DFT results

SevenNet-0 (machine-learned potential) gives OsTlBr₆ [R3̄m, no. 166] (-1.5% uniaxial strain along [11-20]) a strain energy of 0.090 meV/atom and a uniaxial tensile stress (negative in compression) of -0.051 GPa.
LDA gives 1T-titanium(IV) telluride [P3̄m1, no. 164] (-3% biaxial strain in the (11-20) plane, other dimensions held) an electronic density of states near the Fermi level (within about 0.2 eV) of 0.496 states/eV per atom and a Fermi-surface average of v_F of 4.306 10⁵ m/s.
MACE-MPA-0 (machine-learned potential) predicts that Ni₂PtAl₃ [Cmmm, no. 65] has an average volume per atom of 13.0 Å³/atom.
SOGGA gives Hf₃FeIr₂ [P4/mmm, no. 123] an average volume per atom of 16.3 Å³/atom.